Calculated properties

the gas-phase protolysis In(CH3)2I + HI → In(CH3)I2 + CH4 by ωB97X-D3(BJ) => length of the newly formed In–I bond in the first product 2.62 angstrom, Mayer bond order of the new In-I bond in the first product 1.06, first product's Hirshfeld charge on indium 0.49 e, r_H–C (new bond in product 2) 1.10 angstrom, MBO of the newly formed H–C bond in product 2 1.00